{"compound": "C6N6O3", "space_group": "P21", "system": "at 6 GPa", "method": "rVV10", "CBM effective mass [m₀]": 1.89}
{"compound": "UCo2Ni2In", "space_group": "Imm2", "method": "SevenNet-0 (machine-learned potential)", "cell volume per atom [Å³/atom]": 14.1}
{"compound": "Mg2Sc2Au", "space_group": "I4/mmm", "method": "PET-OMat-S (machine-learned potential)", "remark": "without LO-TO splitting", "highest optical phonon frequency at Γ [cm⁻¹]": 245}
{"compound": "TiTa2NiAl8", "space_group": "Pmm2", "method": "DFT (r2SCAN)", "formation energy from the elements [eV per atom]": -0.32}
{"compound": "Cs2HgSe2", "space_group": "C2/m", "method": "hybrid DFT (HSE06)", "remark": "doubtful", "reciprocal of the direction-averaged inverse hole effective mass [m₀]": 1.314}
{"compound": "RbKH2S2O6", "space_group": "P1", "system": "+1.5% uniaxial strain along [001]", "method": "DFT (PBEsol)", "remark": "doubtful", "reciprocal of the direction-averaged inverse hole effective mass [m₀]": 4.403}
{"compound": "Hg2Cd6S7Se", "space_group": "P3m1", "system": "on the lattice of Pb2Cd6S7Se", "method": "hybrid DFT (HSE06)", "photon energy at which the absorption coefficient reaches 10 μm⁻¹ [eV]": 2.780, "optical reflectance for 589 nm light [%]": 19.36, "n at 589 nm": 2.513, "optical constant k at λ = 589 nm": 0.351, "n at 193 nm": 2.028, "optical constant k at λ = 193 nm": 1.079}
{"compound": "RhPt8", "space_group": "I4/mmm", "system": "-0.75% uniaxial strain along [001]", "method": "DFT (PBEsol)", "cell volume per atom [Å³/atom]": 14.8}